Computed values

r²SCAN+U predicts that AlMnF5 (Immm, No. 71) has a Mn-site Vzz of -6.14 ×10²¹ V/m², a ηQ(Mn) of 0.93, a magnitude of the Mn quadrupole coupling constant of 49.0 MHz, a position of the highest-frequency peak in the manganese NQR spectrum of 13.1 MHz, an Al-site Vzz of -1.09 ×10²¹ V/m² and a ηQ(Al) of 0.59.
r²SCAN gives GaCaAs (Pnma, No. 62) a Fermi-level DOS projected onto Ca 3d orbitals (per eV per Ca atom) of 0.046, a Fermi-level DOS projected onto Ga 4s orbitals (per eV per Ga atom) of 0.024, a Fermi-level DOS projected onto Ga 4p orbitals (per eV per Ga atom) of 0.086, a Fermi-level DOS projected onto As 4s orbitals (per eV per As atom) of 0.013 and a Fermi-level DOS projected onto As 4p orbitals (per eV per As atom) of 0.042.
r²SCAN+rVV10 predicts that Sn3AsSe2 (I4/mmm, No. 139) (remark: metallic, and in good metals electrons carry most of the heat) has a bulk modulus divided by modulus of rigidity of 2.05, a longitudinal acoustic velocity of 3.87 km s⁻¹, a transverse elastic wave velocity vt of 2.10 km s⁻¹, a Debye sound velocity vD of 2.35 km s⁻¹, a θD of 237 K and a minimal lattice thermal conductivity (k_min) of 0.52 W m⁻¹ K⁻¹.
r²SCAN+rVV10 predicts that ZnZrBaAs3 (P21/m, No. 11) has a Zn–As nearest-neighbor distance of 2.46 Å, a Zr–As nearest-neighbor distance of 2.69 Å and a Ba–As nearest-neighbor distance of 3.24 Å.
r²SCAN predicts that YbBeH4 (C2/c) has a cell volume per atom of 8.9 Å³ per atom.
r²SCAN predicts that LaScPd6 (P4/mmm) has a nearest-neighbour Pd–Pd distance of 2.79 Å, a Sc–Pd nearest-neighbor distance of 2.79 Å and a La–Pd nearest-neighbor distance of 2.90 Å.
r²SCAN predicts that Ca5BC4Cl3 (Cmcm, No. 63) has an electron band mass of 0.83 m_e.
r²SCAN gives BaRhPdSb2 (P4/nmm) a volume-normalized absorption cross section of a small nanosphere in water (400–700 nm) of 25 μm²/μm³ and a volume-normalized absorption cross section of a small nanosphere in water (700–1350 nm) of 7.4 μm²/μm³.
r²SCAN+rVV10 gives C16H24Cl2N2O4 (P-1) a C24 of 6.5 GPa, a C25 of -1.7 GPa, a C26 of -2.5 GPa, a C34 of 9.2 GPa, a C35 of 3.8 GPa and a C36 of -1.0 GPa.
r²SCAN+U gives Cu2AsO4Cl (P21/m, No. 11) an average Bader charge of Cu of 1.25 e, an average Bader charge of As of 2.84 e, an average Bader charge of O of -1.19 e and an average Bader charge of Cl of -0.58 e.
r²SCAN gives Mg2CuBaSe4 (Cmcm, No. 63) a shear modulus G of 19.6 GPa, an elastic modulus of 52.4 GPa, a transverse contraction ratio of 0.34, a density ρ of 4.96 g/cm3, a K of 52.7 GPa and an A^U of 0.84.
r²SCAN predicts that Co2Y (P6/mmm, No. 191) has an Y-site Vzz of -4.37 ×10²¹ V/m², a ηQ(Y) of 0.00, a Co-site Vzz of 2.96 ×10²¹ V/m², a ηQ(Co) of 0.00, a magnitude of the Co quadrupole coupling constant of 30.1 MHz and a position of the highest-frequency peak in the cobalt NQR spectrum of 6.44 MHz.
r²SCAN gives In6Zr5Y (Immm, No. 71) an Y-site Vzz of 2.41 ×10²¹ V/m² and a ηQ(Y) of 0.33.
r²SCAN+rVV10 predicts that CrV2Se6 (C2/m) has a V–Se nearest-neighbor distance of 2.47 Å and a Cr–Se nearest-neighbor distance of 2.48 Å.
r²SCAN+rVV10 predicts that Sn3Sb4 (R-3m, No. 166) has a hyperbolic bandwidth of 0.00 eV and an avg. Im ε_inter for λ from 800 to 2500 nm of 125.
HSE06 + SOC gives CdHg4S5 (P3m1, No. 156) an electron band mass of 0.09 m_e.
HSE06 gives Fe2CaCl6 (C2/m, No. 12) a theoretical minimum direct band gap of 3.41 eV.
r²SCAN predicts that Ga3Rh4Hf (P4/mmm, No. 123) has an interband ε2 at 0.5 eV of 48, an interband ε2 at 0.75 eV of 19, an interband ε2 at 1 eV of 18, an interband ε2 at 1.25 eV of 16, an interband ε2 at 1.5 eV of 14 and an interband ε2 at 2 eV of 16.
r²SCAN+rVV10 gives Al2Si4O12 (P-1, No. 2) a shear modulus G of 40.4 GPa, an elastic modulus of 97.8 GPa, a transverse contraction ratio of 0.21, a density ρ of 2.77 g/cm3, a K of 43.2 GPa and an A^U of 4.1.
r²SCAN gives Ni3SiS4 (C2, No. 5) a cell volume per atom of 16.6 Å³ per atom.
r²SCAN+rVV10 gives Ba2NiSb2 (Ibam) an average Bader volume per Ba atom of 31.0 Å³, an average Bader volume per Ni atom of 15.9 Å³ and an average Bader volume per Sb atom of 44.8 Å³.
HSE06 predicts that Zr2EuLaO7 (Imma, No. 74) has a theoretical minimum direct band gap of 3.02 eV.
r²SCAN gives Y8AsP4S3 (R-3m, No. 166) a resistivity–mean free path product along the worst axis of 20.4 ×10⁻¹⁶ Ω m².
r²SCAN+U predicts that ScMnSr2O6 (Fm-3m, No. 225) has an interband ε2 at 0.5 eV of 6.1, an interband ε2 at 0.75 eV of 1.5, an interband ε2 at 1 eV of 0.39, an interband ε2 at 1.25 eV of 0.09, an interband ε2 at 1.5 eV of 0.04 and an interband ε2 at 2 eV of 0.07.
r²SCAN + SOC predicts that BaWO4 (Cmcm) has a valence-band spin splitting of 0.00 meV, a spin-splitting coefficient αVB of 0.00 eV Å, an energy separation of the spin-split conduction bands of 0.00 meV and a linear spin-splitting coefficient of the conduction band of 0.00 eV Å.
r²SCAN + SOC predicts that CaLi2Rb2Br6 (C2/m, No. 12) has a valence-band spin splitting of 0.00 meV, a spin-splitting coefficient αVB of 0.00 eV Å, an energy separation of the spin-split conduction bands of 0.00 meV and a linear spin-splitting coefficient of the conduction band of 0.00 eV Å.
r²SCAN gives Pt3Sr2Ge5 (Ibam, No. 72) a Fermi-level DOS projected onto Sr 4d orbitals (per eV per Sr atom) of 0.27, a Fermi-level DOS projected onto Pt 5d orbitals (per eV per Pt atom) of 0.23, a Fermi-level DOS projected onto Ge 4s orbitals (per eV per Ge atom) of 0.053 and a Fermi-level DOS projected onto Ge 4p orbitals (per eV per Ge atom) of 0.31.
r²SCAN+rVV10 gives C12H14N2S6 (P-1, No. 2) a C24 of 3.8 GPa, a C25 of 0.2 GPa, a C26 of 1.0 GPa, a C34 of -1.3 GPa, a C35 of -6.6 GPa and a C36 of -0.7 GPa.
r²SCAN predicts that Nb3CrSe6 (P1, No. 1) has a C24 of -8.7 GPa, a C25 of -6.9 GPa, a C26 of 0.4 GPa, a C34 of -7.7 GPa, a C35 of -3.1 GPa and a C36 of -0.1 GPa.
r²SCAN gives Mn2FeNi (I-4m2) a magnetic moment of 0.70 Bohr magnetons per atom.
HSE06 gives OsCoKP2 (I-4m2, No. 119) a theoretical SOC-corrected band gap of 0.00 eV.
r²SCAN gives Sn2PdSc (P4/mmm, No. 123) a magnitude of the Pd quadrupole coupling constant of 9.75 MHz, a position of the highest-frequency peak in the palladium NQR spectrum of 2.93 MHz, a Sn-site Vzz of 16.3 ×10²¹ V/m² and a ηQ(Sn) of 0.58.